Simulation summary

Crystal & Case & Theory & Remark & Initial-state chemical shift of the O 1s binding energy from its mean in the defect-free film [eV] & Initial-state ΔBE(O 1s) vs. the same atom without the defect [eV] \\
\hline
low-density non-crystalline InGaZnO4 (mass density 5.24 g/cm³) & O atom (bonded to 2 Ga and 1 Zn; 2.86 Å from the defect) at an O vacancy holding two H (charge 0; as two H on metals; the missing O was bonded to 2 In and 1 Ga; nearest metals Ga at 1.8 Å, In at 2.3 Å, In at 2.4 Å, Ga at 3.2 Å and Ga at 3.4 Å) & r2SCAN & not checked against measurements; a learned potential made the glass; with the core hole its sign may differ & 0.14 & 0.21 \\